Calculated properties

a free-standing (100) film of 10 cation layers cut from rutile (P42/mnm) SnO2, bare | r2SCAN+rVV10 (remark: not checked against measurements) | surface stress fxx (x along the 3.20 Å cell edge, tensile > 0) 4.86 N/m | in-plane surface stress normal to the 3.20 Å lattice vector (positive = tensile) -0.14 N/m | absolute value of the shear surface stress τxy with x parallel to the 3.20 Å lattice vector 0.00 N/m